DFT results

Within PET-OMat-S (machine-learned potential), Pb at the Al position in Heusler AlCo2Ta (site fraction 1/8) is found to have a substitutional energy of 3.04 eV.
Zr4TiNbN6 (space group P3m1) was studied in optPBE-vdW, where its density of states within about 0.4 eV of the Fermi energy equals 0.390 states/eV per atom.
A (110) slab of AlAuTi (space group F-43m) (t_film = 12.8 Å) was studied in WC (remark: doubtful: it includes the strain energy of another functional's geometry), where its surface energy per unit area equals 1.93 J/m2.
Within r2SCAN, Zr4In2N (space group I41/amd) is found to have a cell volume per atom of 19.6 Å3/atom.
A neutral In vacancy in Al2InY5 (space group Fmmm) (pure-element reservoirs, 32-atom supercell) was studied in PBEsol, where its formation energy equals 2.72 eV.
A neutral Ta vacancy (site 1 of 2) in NbTa2HfC4 (space group Pmm2) (pure-element reservoirs, 32-atom supercell) was studied in LDA (remark: doubtful: it includes the strain energy of another functional's geometry), where its formation energy equals 5.77 eV.
Within MACE-MPA-0 (machine-learned potential), CoMoVTi (space group P4mm) is found to have an enthalpy of formation of -0.18 eV atom⁻¹.
Within PBEsol, Bi2TiHf3P2 (space group P3m1) is found to have a density of states within about 0.2 eV of the Fermi energy of 0.290 states/eV per atom.